When P$_{\mathrm{O}}$ in fluorite PuO$_2$ (12.5% P) is calculated with GGA-PBEsol (remark: doubtful), the D(E) averaged from about 0.4 eV below to about 0.4 eV above E$_F$ is 1.317 states/eV per atom and the spin polarization near E$_F$ is 96.71 %. We ran GGA-PBEsol on Pt3PdCoNiSi6 (Pm) and found that its B$_0$ is 198 GPa. When P$_{\mathrm{S}}$ in LiAuS$_2$ (C2/m, No. 12) (8.33% P) is calculated with GGA-PBEsol, the b is 3.589 Å, the lattice parameter c is 6.341 Å, the mean dopant-site bond length (CN = 5) is 2.653 Å and the relative change in volume per atom is 0.001 %. We ran WC on Ge$_{\mathrm{Ga}}$ (site 1 of 2) in Mn$_5$ZnGa$_4$ (P4/mmm, No. 123) (25% Ge) and found that its D(E) averaged from about 0.4 eV below to about 0.4 eV above E$_F$ is 0.603 states/eV per atom, its spin polarization near E$_F$ is -32.28 %, its total magnetic moment per cell is 11.78 μB and its largest atomic spin magnetic moment is 2.494 μB. We ran HSE06 hybrid DFT on Hf$_5$MnRh$_4$(110) (P4/mmm, No. 123) (4.5 Å film) and found that its computed band gap is 0.00 eV. When As$_{\mathrm{S}}$ (site 3 of 4) in Hf$_3$NbS$_8$ (P$\bar{3}$m1, No. 164) (1 in 24) is calculated with HSE06+D3(BJ), the D(E) averaged from about 0.4 eV below to about 0.4 eV above E$_F$ is 0.276 states/eV per atom. We ran HSE06 hybrid DFT on a tetragonal Br2 Cl4 Rb2 Ru1(1 0 0) slab (I4/mmm) (3.6 Å thick film) and found that its conduction band minimum below the vacuum level is 5.07 eV. We ran HSEsol on ZrTi$_2$In$_5$(100) (I4/mmm, No. 139) (8.5 Å film) and found that its workfunction is 4.33 eV. When RbKCd$_2$As$_2$(11$\bar{2}$0) (P$\bar{3}$m1, No. 164) (11.3 Å film) is calculated with GGA-PBEsol, the conduction band minimum below the vacuum level is 3.41 eV. We ran HISS on Zr$_6$PdSe$_2$(10$\bar{1}$0) (P$\bar{6}$2m, No. 189) (12.9 Å film) and found that its D(E) averaged from about 0.2 eV below to about 0.2 eV above E$_F$ is 0.651 states/eV per atom. When Ti$_{\mathrm{Hf}}^{×}$ in HfTiNi$_2$Cu$_2$In$_2$ (P$\bar{4}$m2, No. 115) (32-atom cell, from the pure elements) is calculated with PET-OMat-S (machine-learned potential), the formation energy is 0.25 eV. We ran r2SCAN meta-GGA on P$_{\mathrm{O}}$ in B8 BaO (1 in 24) (remark: doubtful: two programs disagree under PBEsol) and found that its largest atomic spin magnetic moment is 0.623 μB. When Hf$_4$ZrC$_2$N$_3$(100) (C2/m, No. 12) (14.0 Å film) is calculated with GGA-PBEsol, the computed band gap is 0.00 eV. We ran GGA-PBEsol on the (100) surface of NpOSe (P4/nmm) (9.5 Å film) (remark: doubtful: the result may have an error that comes from the set-up or the analysis) and found that its largest atomic spin magnetic moment is 2.899 μB. We ran HISS on Co$_5$Cu(11$\bar{2}$0) (P$\bar{6}$m2, No. 187) (7.4 Å film) (remark: doubtful: the run may have ended in a false, metastable or unconverged electronic or spin state) and found that its net magnetic moment μ is 1.62 μB per atom. We ran r2SCANh on K3ScCl6 (R-3) and found that its computed max. energy gap near E$_F$ is 5.579 eV and its computed ε(lowest unoccupied) − ε(highest occupied) is 5.579 eV. When RhZn2Al6 (P-62m) is calculated with DFT-LDA (remark: doubtful: it includes the strain energy of another functional's geometry), the formation energy is -0.24 eV atom⁻¹. We ran v2-sregTM on Sc$_2$NiCu$_6$ (C2/m, No. 12) and found that its D(E) averaged from about 0.2 eV below to about 0.2 eV above E$_F$ is 0.408 states/eV per atom. When HfNbZn$_2$ (P4/mmm, No. 123) is calculated with HSE03, the D(E) averaged from about 0.4 eV below to about 0.4 eV above E$_F$ is 0.468 states/eV per atom. We ran r2SCAN+D3(BJ) on Hf$_4$TiSSe$_9$ (Cm, No. 8) and found that its harmonic mean of the directional hole effective masses is 0.256 m_e. We ran DFT-LDA on Va$_{\mathrm{Se}}^{×}$ in Y$_6$Ge$_3$Se$_2$Te (C2/m, No. 12) (36-atom cell, from the pure elements) (remark: doubtful: it includes the strain energy of another functional's geometry) and found that its formation energy is 4.75 eV. We ran SOGGA on Ni$_5$Ge$_3$ (P6$_3$/mcm, No. 193) and found that its D(E) averaged from about 0.4 eV below to about 0.4 eV above E$_F$ is 0.423 states/eV per atom. We ran DFT-LDA on Ge$_3$Te$_4$(110) (C2/m, No. 12) (11.4 Å film) and found that its workfunction is 5.03 eV. We ran DFT-LDA on ordered InSe$_{0.5}$S$_{0.5}$ (Pmn2$_1$, No. 31) and found that its computed band gap is 1.26 eV.